AgScSeS (R3m) by DFT-r2SCAN => elastic stiffness constant C11 102 GPa, elastic stiffness constant C12 41.5 GPa, elastic stiffness constant C13 52.3 GPa, elastic stiffness constant C33 135 GPa, elastic stiffness constant C44 10.9 GPa, elastic stiffness constant C14 -4.8 GPa
NH3 (P213) by r²SCAN+rVV10 and r²SCAN => elastic stiffness constant C11 15.7 GPa, elastic stiffness constant C12 6.8 GPa, elastic stiffness constant C44 9.7 GPa